DFT results

Q: What does PBE+D3(BJ) give for As incorporated on the Se sublattice (site 1 of 7) in triclinic WMo3Se7Te (#1) (sublattice concentration 1/14)?
A: The a is 3.315 Å, the cell parameter along the b axis is 5.738 Å, the c-axis length is 13.12 Å, the mean dopant-site bond length (CN = 3) is 2.531 Å and the per-atom volume change ΔV/V0 is -1.093 %.

Q: What does DFT-PBEsol give for an isolated sheet of WZrSe4?
A: The a is 3.420 Å, the cell parameter along the b axis is 6.024 Å, the mean nearest-neighbor separation is 2.566 Å, the vertical height h between the lowest and highest atoms is 3.488 Å and the average distance between Zr and its 6 nearest neighbours is 2.662 Å.

Task: estimate the DFT-PBEsol result for InSi2NbO8 (I-4m2).
Answer: a 6.525 Å, c-axis length 5.968 Å, calculated density 5.122 g cm⁻³ and mean nearest-neighbor separation 1.708 Å

Task: estimate the DFT-PBEsol result for Cl incorporated on the O sublattice (6-fold site) in tetragonal Sr2HfRuO6 (#87) (x_Cl = 16.7%).
Answer: a 5.632 Å, c-axis length 9.364 Å, mean dopant-site bond length (CN = 2) 2.627 Å and per-atom volume change ΔV/V0 17.16 %

Task: estimate the DFT-r2SCAN result for Sb incorporated on the Zn sublattice (6-fold site) in ordered inverse spinel zinc orthotitanate (sublattice concentration 1/8).
Answer: a 6.095 Å, c-axis length 8.491 Å, mean dopant-site bond length (CN = 6) 2.224 Å and per-atom volume change ΔV/V0 3.924 %

Q: What does DFT-PBE give for InCu3O2 (P2)?
A: The a is 4.638 Å, the cell parameter along the b axis is 4.359 Å, the c-axis length is 9.694 Å, the calculated density is 5.844 g cm⁻³, the mean nearest-neighbor separation is 1.937 Å and the lattice parameter β (conventional cell) is 101.9 degrees.

Q: What does DFT-PBEsol give for Ni incorporated on the Fe sublattice in L21 Co2FeSi (sublattice concentration 1/8)?
A: The a is 5.540 Å, the mean dopant-site bond length (CN = 8) is 2.448 Å and the per-atom volume change ΔV/V0 is -0.458 %.

Q: What does DFT-r2SCAN give for Al substituting for In in InAu2Bi (P-6m2) (1 in 8)?
A: The a is 4.432 Å, the c-axis length is 5.622 Å, the mean dopant-site bond length (CN = 6) is 2.747 Å and the per-atom volume change ΔV/V0 is -0.924 %.

Q: What does r²SCAN+D3(BJ) give for Mo incorporated on the W sublattice (site 2 of 2) in orthorhombic NbW2ReS8 (#25) (sublattice concentration 1/4)?
A: The a is 3.236 Å, the cell parameter along the b axis is 11.98 Å, the c-axis length is 5.548 Å, the mean dopant-site bond length (CN = 6) is 2.412 Å and the per-atom volume change ΔV/V0 is -0.116 %.

Task: estimate the DFT-PBEsol result for trigonal Cd2Hg4S3Te3 (#156).
Answer: a 4.370 Å and c-axis length 21.48 Å

Q: What does PBE+D3(BJ) give for trigonal Sn3S4Se2 (#164)?
A: The a is 3.723 Å and the c-axis length is 17.76 Å.

Task: estimate the DFT-PBEsol result for GdScFe4 (F-43m) (remark: not the ground state).
Answer: a 6.991 Å

Task: estimate the DFT-PBEsol result for Tl incorporated on the Sn sublattice in rhombohedral PbSnTe2 (#166) (x_Tl = 25%).
Answer: a 4.496 Å, c-axis length 22.06 Å, mean dopant-site bond length (CN = 6) 3.198 Å and per-atom volume change ΔV/V0 -0.339 %

Task: estimate the PBE+D3(BJ) result for S incorporated on the Se sublattice (next to 3 Mo) in hexagonal TaMoSe4 (#187) (sublattice concentration 1/16).
Answer: a 3.343 Å, c-axis length 12.62 Å, mean dopant-site bond length (CN = 3) 2.419 Å and per-atom volume change ΔV/V0 -0.724 %

Task: estimate the DFT-r2SCAN result for O incorporated on the N sublattice in willemite-II silicon nitride (x_O = 3.12%).
Answer: a 6.450 Å, mean dopant-site bond length (CN = 3) 1.820 Å and per-atom volume change ΔV/V0 0.376 %

Task: estimate the DFT-PBE result for Se incorporated on the As sublattice (site 2 of 3) in monoclinic Al2PAs (#6) (sublattice concentration 1/6).
Answer: a 6.877 Å, cell parameter along the b axis 3.970 Å, c-axis length 9.703 Å, mean dopant-site bond length (CN = 4) 2.555 Å and per-atom volume change ΔV/V0 -0.357 %